Calculated properties

compound	space group	functional	shear modulus [GPa]	Young's modulus [GPa]	Poisson ratio	density [g/cm³]	hydrostatic bulk modulus [GPa]	universal anisotropy index	measured
Sb₂(PO₄)₃	R3̄	DFT (r2SCAN)	40.4	97.8	0.21	3.81	55.9	0.96	-
Ti2Zn5Al	Pbam	DFT (r2SCAN)	70.6	176	0.24	6.37	115	0.46	-
CUBICON-type Na₃VP₃O₉N	-	r²SCAN+U	27.6	71.6	0.30	2.94	58.7	1.5	-
orthorhombic plumbous chloride	-	r²SCAN+rVV10	12.7	33.9	0.33	5.97	33.1	1.2	shear modulus = 10.24 GPa (orthorhombic, 298 K, Hill average of single-crystal constants, Brillouin scattering elastic constants), Poisson's ratio = 0.342 (orthorhombic, 298 K, Hill average of single-crystal constants, Brillouin scattering elastic constants), density = 5.872 g/cm³ (323 K), bulk modulus = 28.94 GPa (orthorhombic, single crystal, 298 K, adiabatic, Hill average from single-crystal elastic constants, Brillouin scattering)